| Compound | Space group | Functional | Nearest neighbours (Hg–P) [Å] | Nearest neighbours (Na–P) [Å] |
|---|---|---|---|---|
| Hg1 Na4 P2 | R-3m | r2SCAN+rVV10 | 2.38 | 2.87 |